Computed values

PET-MAD-S 1.6 (machine-learned potential) predicts that AuAlSn₂ intermetallic (#164) has a cell volume per atom of 23 Å3/atom. DFT-PBE predicts that In3GaTe2Se2 (F222) (+1.5% biaxial strain in the (010) plane) has a theoretical bandgap of 0.0 eV. DFT (LDA) gives TiF (Fm-3m) (at 10 GPa) a cell length a of 4.360 Å, a volumetric mass density of 5.359 g/cm^3 and a mean distance to the closest neighbouring atom of 2.180 Å. MEAM (force field) predicts that L12 Pt₃Al ((001) plane strained biaxially by -1.6%) has a cell volume per atom of 14 Å3/atom. DFT-PBE predicts that TaNb3O8 (C2/m) (at 10 GPa) has a density of states within about 0.4 eV of the Fermi energy of 0.425 states/eV per atom. optB88-vdW predicts that the barium zirconium titanium oxide Ba₂ZrTiO₆ (#123) (uniaxially strained by +3% along [110], zero transverse strain) (remark: doubtful) has an effective mass of electrons of 0.72 m0. DFT-PBE gives the tin iron niobium oxide Sn₂FeNbO₆ (#123) (remark: not the ground state) a cell volume per atom of 13 Å3/atom. HSE06@PBE gives a sheet of InTe a theoretical Eg^dir of 2.348 eV.